Calculated properties

Task: estimate the HISS result for a Ge dangling bond (backed by two Ge and one O) with B in place of the Ge near the interface of GeO2 on Ge(001) (0.8 Å into the Ge from interface 1) (remark: one site in one model; shallow levels aren't counted).
Answer: thermodynamically stable charge state across the entire band gap of Ge 0.00 e